At the rVV10 level, an ultrathin sheet of diantimony trisulfide in #2 (N = 2 layers) shows a valence band maximum below the vacuum level of 5.5 eV. According to GGA-PBEsol, the (100) surface of In4AlP2Sb3 in C2 (14.6 Å film) has a valence band maximum below the vacuum level of 4.3 eV. According to optB86b-vdW, ordered Sn₀.₅Ge₀.₅O₂(001) in #47 (d_slab = 9.8 Å) has a valence band maximum below the vacuum level of 6.9 eV. At the HISS level, a neutral H vacancy in a sheet of H2Cd2O3 (28-atom cell) (remark: doubtful) shows a valence band maximum below the vacuum level of 5.3 eV. At the GGA-PBEsol level, the (010) surface of Cu2CdSiSSe3 in Cm (4.0 Å film) shows a valence band maximum below the vacuum level of 5.5 eV. At the r2SCAN+D4 level, the (010) surface of CdZn2Te3 in Imm2 (13.2 Å film) shows a valence band maximum below the vacuum level of 5.4 eV. According to HSE03, In₄GaNAs₄(100) in #82 (d_slab = 9.1 Å) has a valence band maximum below the vacuum level of 5.2 eV. According to BEEF-vdW, an ultrathin sheet of ZnBi₂F₁₂ in #2 (1 monolayer) has a valence band maximum below the vacuum level of 10.9 eV. According to r2SCAN+D3(BJ), dilithium metasilicate(110) in #36 (d_slab = 14.0 Å) has a valence band maximum below the vacuum level of 6.0 eV. At the HLE17 level, CsHSe(112̄0) in #160 (d_slab = 8.4 Å) shows a valence band maximum below the vacuum level of 5.3 eV. According to r2SCAN+D4, the (110) surface of Al2SiS in I-42d (11.7 Å film) has a valence band maximum below the vacuum level of 5.3 eV. At the r2SCAN meta-GGA level, SrP₂(001) in #14 (d_slab = 5.9 Å) shows a valence band maximum below the vacuum level of 3.8 eV.